First-principles data

According to ωB97M-V//ωB97X-D3(BJ), the gas-phase silylation reaction TiF4 + Si2H6 → Ti(SiH3)F3 + SiH3F has a Eckart tunneling factor at the highest transition state (100 °C) of 1, a Eckart tunneling factor at the highest transition state (200 °C) of 1, a Eckart tunneling factor at the highest transition state (300 °C) of 1 and a Eckart tunneling factor at the highest transition state (400 °C) of 1.

At the r2SCAN+rVV10 level, F2 on a fluorinated monoclinic HfO2(001) slab with 7.6 F in bridging sites per nm² (undissociated, 0.95 molecules/nm²) (remark: not checked against measurements; one of several forms of this termination; the surface is metastable, as it has a lower form; at best metastable, as a reacted form is lower in r2SCAN+rVV10) shows an adsorption energy (negative if bound) of -0.32 eV.

At the r2SCAN on r2SCAN+rVV10 geometries level, a C atom (in C14H16Ru; bonded to 3 C and Ru; one of 2 alike) of reacted Ru(EtCp)2 (split into C14H16Ru (on Ru) and 2 × H (on Ru)) on clean Ru(0001) (surface coverage 0.99 nm⁻²) (remark: other products may be lower) shows a Bader charge of C (ground state) of -0.07 e.

According to r2SCAN+rVV10//rev-vdW-DF2, the Ir(CH2CHCH2)* + O* → Ir(CH2CCH2)* + OH* step on the (111) surface of Ir (remark: the same calculation in rev-vdW-DF2 missed its lab check) has an activation barrier from the separately adsorbed reactants of 1.85 eV.

At the ωB97M-V/C-PCM//B3LYP-D4 level, the rupture of the Si–H bond in SiH3-H on reaction with F⁻ in aqueous medium (3 extra explicit H2O, [etchant] = 1 M, associative pathway) (remark: this method missed its lab check) shows a Gibbs energy of the reactant complex relative to the separated reactants (25 °C) of 31.7 kJ/mol, a Gibbs energy of the first transition state relative to the separated reactants (Si-F forms, 25 °C) of 59.6 kJ/mol, a Gibbs energy of the intermediate relative to the separated reactants (adduct, 25 °C) of 47.8 kJ/mol, a Gibbs energy of the second transition state relative to the separated reactants (Si-H breaks and H transfer, 25 °C) of 101.9 kJ/mol and a Gibbs energy of the product complex relative to the separated reactants (25 °C) of -27.7 kJ/mol.

At the PBE0-D3(BJ)//ωB97X-D3(BJ) level, the gas-phase ion-pair formation e⁻ + Hdmae → dmae⁺ (rearranged) + H⁻ + e⁻ (parent molecule: 2-dimethylaminoethanol, dmae: 2-dimethylaminoethoxyl radical) (remark: not checked against measurements) shows a thermochemical threshold energy at 0 K of 8.64 eV.

At the HSE06 on r2SCAN+rVV10 geometries level, zinc blende GaN co-doped with 25% Mg and 25% Ti on the cation sites (zero stress, one Ga24Mg12Ti12N48 special quasirandom structure (SQS)) (remark: not checked against measurements) shows an energy relative to the wurtzite phase of 57.5 meV per formula unit.

At the ωB97M-V//r2SCAN+rVV10 level, a neutral C atom on Si's site in Si(001)-(2×1)-Br surface (2.36 nm² supercell) (remark: r2SCAN+rVV10 missed its lab check) shows a segregation energy from the ninth atomic layer to the sixth atomic layer (negative if favourable) of -0.03 eV.

At the r2SCAN+rVV10 level, SiF4/hydroxylated α-Al2O3(0001), bridging OH density 15.3 nm⁻² (undissociated, 0.73 molecules/nm²) (remark: a bond of the surface opens) shows a deformation energy of the surface of 1.13 eV, a deformation energy of the adsorbate of 3.59 eV, an interaction energy of the deformed adsorbate and surface of -5.51 eV, a nonlocal dispersion term of the adsorption energy of -0.28 eV, a zero-point energy change on adsorption of 0.03 eV and a highest harmonic wavenumber of the adsorbate of 926 cm-1.

According to ωB97M(2)//PBE0-D3(BJ), the gas-phase reaction Al(Me-amd)I2 → Al(CH3NC(CH3)NCH2)I2 + H (Me-amd: N,N'-dimethylacetamidinate) (remark: not checked against measurements) has a reaction enthalpy at 298 K of 376.7 kJ/mol.

According to transition-state theory on optB88-vdW//r2SCAN+rVV10, bis(ethylbenzene)molybdenum adsorbed on a full inhibitor layer of acetic acid (bound by AcOH → C2H3O* + O* + ½ H2; 3.9 per nm²) on bare Mo(110) (1.54 nm² cell, gas at 10 Pa) (remark: not checked against measurements; its electronic state is in doubt; with estimated vibrations) has a log10 of the equilibrium fractional coverage by the intact molecule, ignoring reactions (250 °C) of -1.3.

According to r2SCAN on HSE06 geometries, the point defect Sc_i in diamond cubic Si (Fd-3m, cubic) (charge +1, spin 1, about C3v symmetry, nucleus: Sc with 10 Si at 2.50 to 2.82 Å, part of the defect and with the most spin) (remark: not checked against measurements; the ground state is unsure) has a quadrupole coupling eQVzz/h of ⁴⁵Sc of -4.38 MHz.

According to r2SCAN+rVV10, the etch step (*O)3SiF + HF(g) + H2O(g) → (*O)2SiF2 + *OH + H2O(g) (HF breaking the Si-O back bond, with H2O as the proton's relay) on amorphous SiO2 with 1.4 × 10¹⁴ free OH groups/cm² (Si site, starting coordination 1 F (1.58 Å) + 3 O (1.62, 1.64, 1.66 Å), rupture of the 1.66 Å bond, lateral cell area 1.45 nm²) (remark: this method missed its lab check on barriers; one patch of a glass that a learned potential made; one site of one small amorphous model; other bonds change too; the surface is metastable, as it has a lower form) has an overall barrier (largest rise from any state to a later one, desorption included) of 0.54 eV.

According to TASK, a near-interfacial H_i defect in the SiO2-on-Si(001) structure (model #2) (0.1 Å into Si from interface 2, 2 Si bonds at q = +1, 1 Si bonds at q = -1) (remark: one site in one model; shallow levels aren't counted; includes a wider rearrangement of the stack; its depth differs with its charge) has a stable charge with the Fermi level at the VBM of Si of 1 e and a stable charge with the Fermi level at the CBM of Si of -1 e.

According to r2SCAN-D4//ωB97X-D3(BJ), the gas-phase dissociation GeMe3(OH) → GeMe2(OH) + CH3 (remark: not checked against measurements) has a bond dissociation energy at 0 K of 3.12 eV.

At the binary-encounter-Bethe (BEB) theory on Hartree-Fock orbitals with an ωB97M-V threshold level, gaseous tBu-amd (name: the neutral radical of the N,N'-di-tert-butylacetamidinato ligand) (remark: not checked against measurements) shows an electron energy at the peak of the ionization cross section of 78 eV.

At the HISS level, a Si dangling bond (backed by three N) near the interface of SiO2 on Si3N4 (model 2) (at a depth of 5.4 Å in amorphous Si3N4 from interface 1) (remark: one site in one model; a metastable level in HSE06; the same calculation in HSE06 missed its lab check) shows a transition level above valence band of amorphous Si3N4 (+1/0) of 2.26 eV.

According to RPBE//rev-vdW-DF2, CH3C(N)NH2(ads) on Co(0001) (remark: the same calculation in rev-vdW-DF2 missed its lab check) has a formation energy (against CH4(g), NH3(g) and H2(g)) of 2.63 eV.

According to DD-PBE0, one N atom replacing one O atom in amorphous In-Ga-Zn oxide (In:Ga:Zn atomic ratio 2:2:1) (O site, d(In–O) = 2.05, 2.07, 2.14 Å in the defect-free cell) (remark: a learned potential made the glass; not checked against measurements, and a related check on crystals missed; one site in one model) has a transition level below conduction band (+1/-1) of 1.04 eV and a transition level above valence band (+1/-1) of 2.32 eV.

According to r2SCAN+rVV10, t-Hf0.5Zr0.5O2:Y (P42/nmc) with 18.8% Y on the cation sublattice and 4.69% charge-compensating V_O on the O sublattice (zero stress, one Hf13Zr13Y6O61 special quasirandom structure (SQS)) (remark: the tetragonal cell is distorted, and is tetragonal only on average; nearer to cubic than to tetragonal) has an effective coordination number of Y of 7.3, a mean bond length of Y of 2.322 Å, an effective coordination number of Hf of 6.8, a mean bond length of Hf of 2.137 Å, an effective coordination number of Zr of 6.8 and a mean bond length of Zr of 2.157 Å.

According to HSE06 on r2SCAN+rVV10 geometries, the tetragonal polymorph of HfO2 (P42/nmc) with 6.25% of its cation sites taken by La and 6.25% by Nb (zero stress, one Hf28La2Nb2O64 special quasirandom structure (SQS)) (remark: not checked against measurements; the tetragonal cell is distorted, and is tetragonal only on average) has a highest filled level relative to the polar Pca21 phase's (aligned at the anions) of -0.04 eV and a lowest empty level relative to the polar Pca21 phase's (aligned at the anions) of 0.19 eV.

At the PBEsol level, a rutile-based superlattice of TiO2 and SiO2 layered parallel to the (100) plane (2 and 2 cation planes in turn, stress-free, space group Pmn21, the ideal rutile cell's axes, single domain at 0 K and fixed strain) (remark: the same calculation in r2SCAN+rVV10 missed its lab check; undoped rutile TiO2 comes out much too soft) shows a mean static permittivity of 45.9, a static permittivity normal to the layers of 22.3, a static permittivity along a of 22.3, a static permittivity along b of 24.6 and a static permittivity along c of 90.8.

According to RPBE//rev-vdW-DF2, SiN(C(CH3)(NCH3))(CH3) adsorbed on Sc/Si-terminated ScSi(010) (axes c < a < b) (remark: the same calculation in rev-vdW-DF2 missed its lab check; the program warned about an electronic state) has a formation energy (against CH4(g), NH3(g), SiH4(g) and H2(g)) of 4.60 eV.

At the r2SCAN-D4//ωB97X-D3(BJ) level, dissociative electron attachment to gas-phase Au(PF3) giving PF3⁻ and Au (remark: not checked against measurements) shows a thermochemical threshold energy at 0 K of 1.32 eV.

According to optB88-vdW on rev-vdW-DF2 geometries, an ordered monolayer of the alkyne C14H26 (R-C≡CH → RCC* + ½ H2, R = dodecyl) on clean Cu(111) (coverage 4.55 molecules nm⁻², 1 per surface cell) (remark: this kind of calculation missed its lab check; such changes were mostly too negative; noisy by about 0.05 eV) has a change in work function on coating of -1.95 eV.

At the LDA level, wurtzite GaN co-doped with Ca (16.7% of cation sites) and Si (16.7% of cation sites) (single-domain (0001) epitaxial film, +2% biaxial strain, alloy modeled by one Ga32Ca8Si8N48 SQS) (remark: the same calculation in r2SCAN+rVV10 missed its lab check) shows a piezoelectric constant d33,f of a clamped film (along its normal) of 4.70 pm/V.

At the PBEsol on rescaled r2SCAN geometries level, a freestanding NW (wire axis ∥ [2-1-10], D = 0.43 nm) of WC (P-6m2, hexagonal) (4-atom W2C2 repeat unit) (remark: partly reconstructed from the ideal cut) shows a density of states at the Fermi level of 0.442 states/(eV atom).

At the HSE06 level, missing O atom near the interface of amorphous HfO2 with amorphous Al2O3 (at a depth of 5.1 Å in amorphous Al2O3 from interface 2, 3-fold coordinated by Al) (remark: one site in one model) shows a net spin moment (charge state +2) of 0.00 μB and a shortest distance across the vacancy, Al-Al (charge state +2) of 3.36 Å.

At the r2SCAN level, a Ga atom (bonded to 4 O; 2.36 Å from the defect) at an O vacancy (charge +2; the missing O was bonded to 2 Ga and 2 Zn; nearest metals Ga at 1.8 Å, Ga at 2.4 Å, Zn at 2.5 Å, Zn at 2.8 Å and Zn at 2.8 Å) in amorphous Ga-Zn oxide (Ga:Zn = 1:1) (remark: not checked against measurements; a learned potential made the glass; includes a lasting rearrangement of the glass; without the cell's charged background, about 0.2 eV higher per unit of positive charge; with the core hole its sign may differ) shows an initial-state Ga 1s binding-energy shift (relative to its element's mean in the defect-free film) of 0.48 eV and an initial-state Ga 1s binding-energy shift (relative to the same atom without the defect) of 0.41 eV.

At the a collision-limit estimate on CCSD(T)//PBE0-D3(BJ) level, the gas-phase reaction AlH2Ph → AlH2 + Ph (remark: not checked against measurements) shows a log10 of an upper bound on the high-pressure rate constant in s⁻¹ (200 °C) of -24.6, a log10 of an upper bound on the high-pressure rate constant in s⁻¹ (300 °C) of -17.1 and a log10 of an upper bound on the high-pressure rate constant in s⁻¹ (400 °C) of -11.9.

At the HSE06 level, the point defect As_Sr in cubic SrTiO3 (Pm-3m, cubic) shows a distance from the As atom to its nearest neighbour, O (charge +1) of 1.83 Å and a displacement of the As atom from the lattice site (charge +1) of 0.85 Å.

At the RPBE//rev-vdW-DF2 level, the reaction SiCl3OH* → SiCl3* + OH* on Si-terminated Mo5Si3(110) (remark: the saddle is mainly another motion than the bond's breaking; the reactant is unbound in this method, so this means little) shows an activation barrier from the adsorbed reactant of 0.86 eV.